Simulation summary

## LuScIn4S8 in C2/m, -1% biaxial strain in the (010) plane
SG4 results
theoretical bandgap energy: 0.00 eV

## WTaHf in Imma
MS1 results
theoretical bandgap energy: 0.00 eV

## Ir$_3$Nb in Pm$\bar{3}$m, +2.25% isotropic strain within the (001) plane
hybrid DFT (HSE06) results
theoretical bandgap energy: 0.00 eV

## zinc-blende Si$_{0.5}$Ge$_{0.5}$ in F$\bar{4}$3m, uniaxially strained by -0.5% along [110]
DFT (r2SCAN) results
theoretical bandgap energy: 0.72 eV
measured: Si0.5Ge0.5 (alloy, amorphous): optical gap = 1.43 eV (film, hydrogenated a-Si,Ge:H, about 50 at.% Ge, magnetron sputtered, Tauc plot)

## SrK2SiS3Se in P1
r2SCAN0+SOC results
theoretical bandgap energy: 4.89 eV

## Sc2RhZn in P4/mmm
DFT (r2SCAN) results
theoretical bandgap energy: 0.00 eV

## CaAl2Si2O8 in P-3
evGW0@r2SCAN results
theoretical bandgap energy: 8.38 eV

## In2SbP in Cm
hybrid DFT (HSE06) results
theoretical bandgap energy: 0.36 eV

## CdNaP in F$\bar{4}$3m
DFT (LDA) results
theoretical bandgap energy: 0.15 eV

## TlSe-type InGaTe2 in I4/mcm, +2% biaxial strain in the (110) plane, other dimensions held
WC results
theoretical bandgap energy: 0.00 eV

## S in P3$_2$21, uniaxially strained by +1.5% along [0001]
HSE06+D3 results
theoretical bandgap energy: 3.25 eV
measured: unstrained S (Fddd): band gap = 2.65 eV (298 K)

## Cd$_2$BeO$_3$ in Imm2, -0.8% isotropic strain within the (001) plane
hybrid DFT (HSE06) results
theoretical bandgap energy: 1.95 eV

## orthorhombic Ba1 O7 Te2 Zn1 in No. 40, at p = 5 GPa
r2SCAN+D3(BJ)-ATM results
theoretical bandgap energy: 2.47 eV

## ZnMg$_3$N in Pm$\bar{3}$m
hybrid DFT (HSE06) results
theoretical bandgap energy: 0.00 eV

## Ga4N3As in P3m1, +3% biaxial strain in the (10-10) plane
hybrid DFT (HSE06) results
theoretical bandgap energy: 0.00 eV

## KSnFI2 in P21/m, +3% biaxial strain in the (001) plane
evGW@r2SCAN results
theoretical bandgap energy: 4.35 eV

## ZnCuRhSc in F$\bar{4}$3m
OFR2 results
theoretical bandgap energy: 0.00 eV

## Zn$_3$MgS$_2$Se$_2$ in Fmm2, constrained to the MgCd$_3$S$_2$Se$_2$ lattice
hybrid DFT (HSE06) results
theoretical bandgap energy: 2.22 eV

## TiPtSe3Te in P3m1, on the lattice of HfPtSe3Te
DFT (LDA) results
theoretical bandgap energy: 0.00 eV

## Al$_2$CdZnBr$_8$ in P1
DFT (LDA) results
theoretical bandgap energy: 2.91 eV

## Pd$_3$Sc$_2$Ca in P4/mmm, constrained to the CaSc$_2$Ni$_3$ lattice
DFT (LDA) results
theoretical bandgap energy: 0.00 eV

## Ca$_3$S$_2$Te in P$\bar{3}$m1, -2.25% (0001) biaxial strain, out-of-plane dimension fixed
DFT-PBEsol results
theoretical bandgap energy: 0.75 eV

## Pd$_5$ScAs in P4/mmm
mBEEF results
theoretical bandgap energy: 0.00 eV

## PbNi$_4$Sc in Cmmm
hybrid DFT (HSE06) results
theoretical bandgap energy: 0.00 eV

## NiPdGe in P4/nmm, uniaxially strained by +1% along [001], zero transverse strain
hybrid DFT (HSE06) results
theoretical bandgap energy: 0.00 eV

## NbScCa$_2$O$_6$ in Fm$\bar{3}$m
hybrid DFT (HSE06) results
theoretical bandgap energy: 4.29 eV

## SrCaSe4 in C2
hybrid DFT (HSE06) results
theoretical bandgap energy: 1.43 eV

## Cu$_3$Cd$_3$S$_2$Se$_4$ in P$\bar{3}$m1
DFT-PBEsol results
theoretical bandgap energy: 0.00 eV

## In$_2$ScN$_3$ in P$\bar{3}$m1, -0.75% isotropic strain within the (0001) plane
DFT (r2SCAN) results
theoretical bandgap energy: 1.65 eV

## PbAg$_2$GeCl$_6$ in R3
hybrid DFT (HSE06) results
theoretical bandgap energy: 4.22 eV

## Ga$_2$CuNaO$_4$ in P$\bar{6}$m2
DFT (r2SCAN) results
theoretical bandgap energy: 0.00 eV

## GaZnTi$_2$ in I4/mmm, constrained to the Ti$_2$ZnSn lattice
HSE12 results
theoretical bandgap energy: 0.00 eV